## the gas-phase dissociation SiH2(OSiMe3) → SiH2 + OSiMe3
B2GP-PLYP-D3(BJ)//ωB97X-D3(BJ) results
remark: not checked against measurements
bond dissociation energy at 0 K: 4.65 eV

## CF3C(O)OCO + CF3 dissociation channel of the isolated (CF3CO)2O molecule, parent molecule: trifluoroacetic anhydride
ωB97M-V//ωB97X-D3(BJ) results
remark: not checked against measurements
bond dissociation energy at 0 K: 3.84 eV

## gas-phase dissociation EtCHO → CH2CHO + CH3, parent molecule: propanal
ωB97M-V//ωB97X-D3(BJ) results
remark: not checked against measurements
bond dissociation energy at 0 K: 3.54 eV

## the gas-phase dissociation IrH → Ir + H
B2GP-PLYP-D3(BJ)//ωB97X-D3(BJ) results
remark: not checked against measurements; includes a large, rough spin-orbit shift
bond dissociation energy at 0 K: 2.95 eV

## splitting of a free SnF3(OH) molecule into neutral SnF2(OH) and F fragments
PBE0-D3(BJ)//ωB97X-D3(BJ) results
remark: not checked against measurements
bond dissociation energy at 0 K: 4.45 eV

## the gas-phase dissociation SiFClI → SiClI + F
r2SCAN-D4//ωB97X-D3(BJ) results
remark: not checked against measurements
bond dissociation energy at 0 K: 4.91 eV

## gas-phase dissociation SnMeCl3 → SnCl3 + CH3
CCSD(T)//ωB97X-D3(BJ) results
remark: not checked against measurements
bond dissociation energy at 0 K: 2.96 eV

## gas-phase dissociation CH2NMe2 → NMe2 + CH2, parent molecule: dimethylaminomethyl radical
ωB97M-V//ωB97X-D3(BJ) results
remark: not checked against measurements
bond dissociation energy at 0 K: 4.13 eV

## GaH3 + PH3 dissociation channel of the isolated GaH3(PH3) molecule
CCSD(T)//ωB97X-D3(BJ) results
remark: not checked against measurements
bond dissociation energy at 0 K: 0.46 eV

## gas-phase dissociation AlEtCl → AlCl + C2H5
ωB97M-V//ωB97X-D3(BJ) results
remark: not checked against measurements
bond dissociation energy at 0 K: 1.09 eV

## the gas-phase dissociation AlH3(NMe3) → AlH3 + NMe3
r2SCAN-D4//ωB97X-D3(BJ) results
remark: not checked against measurements
bond dissociation energy at 0 K: 1.40 eV

## gas-phase reaction (AlBr3)2 → 2 AlBr3
ωB97M-V//ωB97X-D3(BJ) results
remark: not checked against measurements
bond dissociation energy at 0 K: 1.23 eV

## splitting of a free CFBr molecule into neutral CBr and F fragments
CCSD(T)//ωB97X-D3(BJ) results
remark: not checked against measurements
bond dissociation energy at 0 K: 4.94 eV

## the gas-phase dissociation GeI2 → GeI + I
B2GP-PLYP-D3(BJ)//ωB97X-D3(BJ) results
remark: not checked against measurements
bond dissociation energy at 0 K: 2.72 eV

## gas-phase dissociation Hhfac → CF3C(OH)CHCO + CF3, parent molecule: hexafluoroacetylacetone (enol)
PBE0-D3(BJ)//ωB97X-D3(BJ) results
remark: not checked against measurements
bond dissociation energy at 0 K: 3.62 eV

## splitting of a free SbOCl3 molecule into neutral SbCl3 and O fragments
PBE0-D3(BJ)//ωB97X-D3(BJ) results
remark: not checked against measurements
bond dissociation energy at 0 K: 2.16 eV